Calculated properties

crystal	space group	system	method	remark	result
orthorhombic Cu2Zn3(100)	Fdd2	4.3 Å thick layer	BEEF-vdW	-	work function φ 4.7 eV
cubic ordered Sr0.25Ca0.75Se	Pm-3m	-	PBEsol	-	mean clamped-ion dielectric constant 5.742; isotropically averaged refractive index n(λ → ∞) 2.396; birefringence Δn (ne − no) 0.000
triclinic In2GaScO6	P1	-	PBEsol	doubtful: it relaxed to a cell whose proportions differ from the given one's by over 8%	volume 12 Å³ per atom
trigonal Mg2ScPd2	P-3m1	Ag on the Mg site, sublattice concentration 1/12	optB88-vdW	doubtful: it includes the strain energy of another functional's geometry	energy of substitution 0.5 eV